Computed values

Ta2NbMo8 (C2/m, No. 12) by DFT-r2SCAN => closest Mo–Mo contact distance 2.73 Å, closest Nb–Mo contact distance 2.75 Å, closest Ta–Mo contact distance 2.76 Å
Ca2Ag12Al5 (R-3m, No. 166) by DFT-r2SCAN => calculated band gap 0.0 eV
ScRh3P2 (C2/m, No. 12) by DFT-r2SCAN => average Bader charge of Sc 1.69 e, average Bader charge of Rh -0.34 e, average Bader charge of P -0.34 e
KBiCu2S3 (P-1, No. 2) by DFT-r2SCAN => C44 12.3 GPa, C55 22.7 GPa, C66 15.9 GPa, C14 -1.4 GPa, C15 -4.2 GPa, C16 -7.2 GPa